Simulation summary

Crystal & Case & Functional & Remark & Result \\
\hline
Pt(CH3)2(cod)(g) + SiCl4(g) → Pt(CH3)(cod)Cl(g) + SiCl3CH3(g) & cod: 1,5-cyclooctadiene & transition-state theory with Eckart tunneling on PW6B95-D3(BJ)//ωB97X-D3(BJ) & not checked against measurements; part of the path wasn't followed, so the barrier may be higher & log₁₀[k∞(100 °C)/(cm³ molec⁻¹ s⁻¹)] -32.1; log₁₀[k∞(200 °C)/(cm³ molec⁻¹ s⁻¹)] -28.6; log₁₀[k∞(300 °C)/(cm³ molec⁻¹ s⁻¹)] -26.4; log₁₀[k∞(400 °C)/(cm³ molec⁻¹ s⁻¹)] -24.8 \\
gas-phase conversion of SiCl3OH to SiCl2(OH)2 via protonolysis by H2O with release of HCl & - & transition-state theory with Eckart tunneling on ωB97M-V//ωB97X-D3(BJ) & this method missed its lab check on rates; part of the path wasn't followed, so the barrier may be higher & log₁₀[k∞(100 °C)/(cm³ molec⁻¹ s⁻¹)] -23.8; log₁₀[k∞(200 °C)/(cm³ molec⁻¹ s⁻¹)] -21.8; log₁₀[k∞(300 °C)/(cm³ molec⁻¹ s⁻¹)] -20.4; log₁₀[k∞(400 °C)/(cm³ molec⁻¹ s⁻¹)] -19.5 \\
the gas-phase protolysis SiHI2OH + H2O → SiI2(OH)2 + H2 & - & transition-state theory with Eckart tunneling on CCSD(T)//ωB97X-D3(BJ) & the same calculation in ωB97M-V missed its lab check on rates; its basis overbinds saddles with such heavy atoms, so the barrier is probably too low & log₁₀[k∞(100 °C)/(cm³ molec⁻¹ s⁻¹)] -32.9; log₁₀[k∞(200 °C)/(cm³ molec⁻¹ s⁻¹)] -29.1; log₁₀[k∞(300 °C)/(cm³ molec⁻¹ s⁻¹)] -26.4; log₁₀[k∞(400 °C)/(cm³ molec⁻¹ s⁻¹)] -24.5 \\
the gas-phase oxidative addition MoI4 + N2H4 → Mo(NH2)2I4 & - & transition-state theory with Eckart tunneling on r2SCAN-D4//ωB97X-D3(BJ) & the same calculation in ωB97M-V missed its lab check on rates; a lower saddle may exist; needs a change of spin, so may be far slower; may be far slower at low pressure; a path in another spin may be far faster & log10 of the high-pressure-limit rate constant (cm³ molecule⁻¹ s⁻¹) for the triplet pathway at 100 °C -18.7; log10 of the high-pressure-limit rate constant (cm³ molecule⁻¹ s⁻¹) for the triplet pathway at 200 °C -17.7; log10 of the high-pressure-limit rate constant (cm³ molecule⁻¹ s⁻¹) for the triplet pathway at 300 °C -17.1; log10 of the high-pressure-limit rate constant (cm³ molecule⁻¹ s⁻¹) for the triplet pathway at 400 °C -16.5 \\
gas-phase conversion of SiF4 to SiBrF3 via protonolysis by HBr with release of HF & - & transition-state theory with Eckart tunneling on CCSD(T)//ωB97X-D3(BJ) & the same calculation in ωB97M-V missed its lab check on rates; its basis overbinds saddles with such heavy atoms, so the barrier is probably too low & log₁₀[k∞(100 °C)/(cm³ molec⁻¹ s⁻¹)] -37.5; log₁₀[k∞(200 °C)/(cm³ molec⁻¹ s⁻¹)] -32.2; log₁₀[k∞(300 °C)/(cm³ molec⁻¹ s⁻¹)] -28.7; log₁₀[k∞(400 °C)/(cm³ molec⁻¹ s⁻¹)] -26.2 \\
vapor-phase SiHCl insertion into a bond of SiBr4 producing SiHBrClSiBr3 & - & transition-state theory with Eckart tunneling on r2SCAN-D4//ωB97X-D3(BJ) & the same calculation in ωB97M-V missed its lab check on rates; may be far slower at low pressure & log₁₀[k∞(100 °C)/(cm³ molec⁻¹ s⁻¹)] -12.9; log₁₀[k∞(200 °C)/(cm³ molec⁻¹ s⁻¹)] -13.2; log₁₀[k∞(300 °C)/(cm³ molec⁻¹ s⁻¹)] -13.3; log₁₀[k∞(400 °C)/(cm³ molec⁻¹ s⁻¹)] -13.4 \\
OsO4 + GeH4 → OsO2(GeH3O)(OH) (addition, gas phase) & - & transition-state theory with Eckart tunneling on PW6B95-D3(BJ)//ωB97X-D3(BJ) & not checked against measurements; may be far slower at low pressure & log₁₀[k∞(100 °C)/(cm³ molec⁻¹ s⁻¹)] -20.7; log₁₀[k∞(200 °C)/(cm³ molec⁻¹ s⁻¹)] -18.9; log₁₀[k∞(300 °C)/(cm³ molec⁻¹ s⁻¹)] -17.7; log₁₀[k∞(400 °C)/(cm³ molec⁻¹ s⁻¹)] -16.9 \\
gas-phase reaction Ru(C2H5)Cp(CO)2 + Si(O)(OSiH3)2 → Ru(OSi(OSiH3)2(CH2CH3))Cp(CO)2 & second reactant: a molecular model of a silanone, which is an Si=O; surface modeled: silica & transition-state theory with Eckart tunneling on PBE0-D3(BJ)//ωB97X-D3(BJ) & not checked against measurements; overstated, as the saddle lies below the reactants & log₁₀[k∞(100 °C)/(cm³ molec⁻¹ s⁻¹)] -16.9; log₁₀[k∞(200 °C)/(cm³ molec⁻¹ s⁻¹)] -16.9; log₁₀[k∞(300 °C)/(cm³ molec⁻¹ s⁻¹)] -16.8; log₁₀[k∞(400 °C)/(cm³ molec⁻¹ s⁻¹)] -16.7 \\
gas-phase conversion of Ti(CH3)Cl3 to Ti(NH2NH)(CH3)Cl2 via protonolysis by N2H4 with release of HCl & - & transition-state theory with Eckart tunneling on r2SCAN-D4//ωB97X-D3(BJ) & the same calculation in ωB97M-V missed its lab check on rates & log₁₀[k∞(100 °C)/(cm³ molec⁻¹ s⁻¹)] -13.8; log₁₀[k∞(200 °C)/(cm³ molec⁻¹ s⁻¹)] -13.8; log₁₀[k∞(300 °C)/(cm³ molec⁻¹ s⁻¹)] -13.9; log₁₀[k∞(400 °C)/(cm³ molec⁻¹ s⁻¹)] -13.9 \\
gas-phase conversion of SiI2(OCH3)2 to SiI3OCH3 via protonolysis by HI with release of CH3OH & - & transition-state theory with Eckart tunneling on r2SCAN-D4//ωB97X-D3(BJ) & the same calculation in ωB97M-V missed its lab check on rates & log₁₀[k∞(100 °C)/(cm³ molec⁻¹ s⁻¹)] -26.1; log₁₀[k∞(200 °C)/(cm³ molec⁻¹ s⁻¹)] -23.6; log₁₀[k∞(300 °C)/(cm³ molec⁻¹ s⁻¹)] -21.9; log₁₀[k∞(400 °C)/(cm³ molec⁻¹ s⁻¹)] -20.7 \\
the gas-phase ligand exchange SiHCl3 + BBr3 → SiBrCl3 + BHBr2 & - & transition-state theory with Eckart tunneling on ωB97M-V//ωB97X-D3(BJ) & not checked against measurements & log₁₀[k∞(100 °C)/(cm³ molec⁻¹ s⁻¹)] -30.2; log₁₀[k∞(200 °C)/(cm³ molec⁻¹ s⁻¹)] -27.0; log₁₀[k∞(300 °C)/(cm³ molec⁻¹ s⁻¹)] -24.9; log₁₀[k∞(400 °C)/(cm³ molec⁻¹ s⁻¹)] -23.4 \\
gas-phase protolysis Ru(C2H5)Cp(CO)2 + PH3 → Ru(C2H5)(PH2)(CO)2 + CpH & - & transition-state theory with Eckart tunneling on PBE0-D3(BJ)//ωB97X-D3(BJ) & the same calculation in ωB97M-V missed its lab check on rates & log₁₀[k∞(100 °C)/(cm³ molec⁻¹ s⁻¹)] -30.2; log₁₀[k∞(200 °C)/(cm³ molec⁻¹ s⁻¹)] -26.6; log₁₀[k∞(300 °C)/(cm³ molec⁻¹ s⁻¹)] -24.3; log₁₀[k∞(400 °C)/(cm³ molec⁻¹ s⁻¹)] -22.7 \\
CrO2Cl2(g) + HN(CH3)2(g) → CrO2(N(CH3)2)Cl(g) + HCl(g) & - & transition-state theory with Eckart tunneling on PW6B95-D3(BJ)//ωB97X-D3(BJ) & the same calculation in ωB97M-V missed its lab check on rates & log₁₀[k∞(100 °C)/(cm³ molec⁻¹ s⁻¹)] -19.7; log₁₀[k∞(200 °C)/(cm³ molec⁻¹ s⁻¹)] -18.6; log₁₀[k∞(300 °C)/(cm³ molec⁻¹ s⁻¹)] -17.9; log₁₀[k∞(400 °C)/(cm³ molec⁻¹ s⁻¹)] -17.3 \\
ligand redistribution Ti(CH3)Cl3(g) + Al(C2H5)3(g) → Ti(C2H5)Cl3(g) + Al(C2H5)2(CH3)(g) & - & transition-state theory with Eckart tunneling on PBE0-D3(BJ)//ωB97X-D3(BJ) & not checked against measurements & log₁₀[k∞(100 °C)/(cm³ molec⁻¹ s⁻¹)] -17.9; log₁₀[k∞(200 °C)/(cm³ molec⁻¹ s⁻¹)] -17.6; log₁₀[k∞(300 °C)/(cm³ molec⁻¹ s⁻¹)] -17.3; log₁₀[k∞(400 °C)/(cm³ molec⁻¹ s⁻¹)] -17.1 \\
vapor-phase conversion of Mo(C6H6)(CO)2 into Mo(SiH2Cl)(C6H6)Cl(CO)2 via SiH2Cl2 oxidative addition & - & transition-state theory with Eckart tunneling on r2SCAN-D4//ωB97X-D3(BJ) & the same calculation in ωB97M-V missed its lab check on rates; part of the path wasn't followed, so the barrier may be higher; overstated, as the saddle lies below the reactants; may be far slower at low pressure & log₁₀[k∞(100 °C)/(cm³ molec⁻¹ s⁻¹)] -9.6; log₁₀[k∞(200 °C)/(cm³ molec⁻¹ s⁻¹)] -10.3; log₁₀[k∞(300 °C)/(cm³ molec⁻¹ s⁻¹)] -11.2; log₁₀[k∞(400 °C)/(cm³ molec⁻¹ s⁻¹)] -11.8 \\
gas-phase protolysis Ni(dmap)2 + CH3OH → Ni(CH3O)(dmap) + Hdmap & Hdmap: 1-dimethylamino-2-propanol, dmap: 1-dimethylamino-2-propoxide & transition-state theory with Eckart tunneling on PW6B95-D3(BJ)//ωB97X-D3(BJ) (ωB97X-V for some structures) & the same calculation in ωB97M-V missed its lab check on rates; in ωB97M-V at 300 °C it's limited by the products' separation, so only an upper bound; needs a change of spin, so may be far slower; another path, which needs no crossing of spins, may set the rate; overstated, as the saddle lies below the reactants & log10 of the high-pressure-limit rate constant (cm³ molecule⁻¹ s⁻¹) for the triplet pathway at 100 °C -17.4; log10 of the high-pressure-limit rate constant (cm³ molecule⁻¹ s⁻¹) for the triplet pathway at 200 °C -14.9; log10 of the high-pressure-limit rate constant (cm³ molecule⁻¹ s⁻¹) for the triplet pathway at 300 °C -13.3; log10 of the high-pressure-limit rate constant (cm³ molecule⁻¹ s⁻¹) for the triplet pathway at 400 °C -12.3 \\
ligand redistribution HfH(CH3O)3(g) + SiH4(g) → HfH2(CH3O)2(g) + SiH3OCH3(g) & - & transition-state theory with Eckart tunneling on CCSD(T)//ωB97X-D3(BJ) & not checked against measurements; its basis overbinds saddles with such heavy atoms, so the barrier is probably too low & log₁₀[k∞(100 °C)/(cm³ molec⁻¹ s⁻¹)] -22.3; log₁₀[k∞(200 °C)/(cm³ molec⁻¹ s⁻¹)] -19.2; log₁₀[k∞(300 °C)/(cm³ molec⁻¹ s⁻¹)] -17.9; log₁₀[k∞(400 °C)/(cm³ molec⁻¹ s⁻¹)] -17.1 \\
gas-phase reaction MoOCl4 + Si(OCH3)(OSiH3)3 → Mo(OSi(OSiH3)3)(CH3O)Cl4 & second reactant: a molecular model of a methoxy group; surface modeled: silica & transition-state theory with Eckart tunneling on r2SCAN-D4//ωB97X-D3(BJ) (ωB97X-V for some structures) & not checked against measurements & log₁₀[k∞(100 °C)/(cm³ molec⁻¹ s⁻¹)] -24.0; log₁₀[k∞(200 °C)/(cm³ molec⁻¹ s⁻¹)] -22.6; log₁₀[k∞(300 °C)/(cm³ molec⁻¹ s⁻¹)] -21.7; log₁₀[k∞(400 °C)/(cm³ molec⁻¹ s⁻¹)] -21.0 \\
gas-phase ligand exchange SiF4 + Si(CH3)3(N(CH3)2) → SiF3N(CH3)2 + SiF(CH3)3 & - & transition-state theory with Eckart tunneling on PW6B95-D3(BJ)//ωB97X-D3(BJ) & not checked against measurements & log₁₀[k∞(100 °C)/(cm³ molec⁻¹ s⁻¹)] -24.4; log₁₀[k∞(200 °C)/(cm³ molec⁻¹ s⁻¹)] -22.7; log₁₀[k∞(300 °C)/(cm³ molec⁻¹ s⁻¹)] -21.5; log₁₀[k∞(400 °C)/(cm³ molec⁻¹ s⁻¹)] -20.6 \\
gas-phase abstraction Ti(N(CH3)2)2Cl2 + H → Ti(CH3NCH2)(N(CH3)2)Cl2 + H2 & - & transition-state theory with Eckart tunneling on PBE0-D3(BJ)//ωB97X-D3(BJ) & not checked against measurements & log₁₀[k∞(100 °C)/(cm³ molec⁻¹ s⁻¹)] -11.5; log₁₀[k∞(200 °C)/(cm³ molec⁻¹ s⁻¹)] -11.3; log₁₀[k∞(300 °C)/(cm³ molec⁻¹ s⁻¹)] -11.2; log₁₀[k∞(400 °C)/(cm³ molec⁻¹ s⁻¹)] -11.1 \\
the gas-phase protolysis RuF5 + HCOOH → Ru(HCOO)F4 + HF & - & transition-state theory with Eckart tunneling on ωB97M-V//ωB97X-D3(BJ) & this method missed its lab check on rates; overstated, as the saddle lies below the reactants & log₁₀[k∞(100 °C)/(cm³ molec⁻¹ s⁻¹)] -9.4; log₁₀[k∞(200 °C)/(cm³ molec⁻¹ s⁻¹)] -9.5; log₁₀[k∞(300 °C)/(cm³ molec⁻¹ s⁻¹)] -10.0; log₁₀[k∞(400 °C)/(cm³ molec⁻¹ s⁻¹)] -10.5 \\
gas-phase conversion of MoOF4 to MoO(OOH)F3 via protonolysis by H2O2 with release of HF & - & transition-state theory with Eckart tunneling on PW6B95-D3(BJ)//ωB97X-D3(BJ) & the same calculation in ωB97M-V missed its lab check on rates & log₁₀[k∞(100 °C)/(cm³ molec⁻¹ s⁻¹)] -19.4; log₁₀[k∞(200 °C)/(cm³ molec⁻¹ s⁻¹)] -18.2; log₁₀[k∞(300 °C)/(cm³ molec⁻¹ s⁻¹)] -17.4; log₁₀[k∞(400 °C)/(cm³ molec⁻¹ s⁻¹)] -16.8 \\
gas-phase conversion of SiF2(NH2)2 to SiF(NH2)3 via protonolysis by NH3 with release of HF & - & transition-state theory with Eckart tunneling on PW6B95-D3(BJ)//ωB97X-D3(BJ) & the same calculation in ωB97M-V missed its lab check on rates & log₁₀[k∞(100 °C)/(cm³ molec⁻¹ s⁻¹)] -26.2; log₁₀[k∞(200 °C)/(cm³ molec⁻¹ s⁻¹)] -23.7; log₁₀[k∞(300 °C)/(cm³ molec⁻¹ s⁻¹)] -22.0; log₁₀[k∞(400 °C)/(cm³ molec⁻¹ s⁻¹)] -20.8 \\
gas-phase ligand exchange PtH2(CH3)Cp + AlH3 → PtH3Cp + AlH2(CH3) & - & transition-state theory with Eckart tunneling on PW6B95-D3(BJ)//ωB97X-D3(BJ) & not checked against measurements; one step's saddle wasn't found in DFT & log₁₀[k∞(100 °C)/(cm³ molec⁻¹ s⁻¹)] -17.3; log₁₀[k∞(200 °C)/(cm³ molec⁻¹ s⁻¹)] -16.5; log₁₀[k∞(300 °C)/(cm³ molec⁻¹ s⁻¹)] -16.0; log₁₀[k∞(400 °C)/(cm³ molec⁻¹ s⁻¹)] -15.5 \\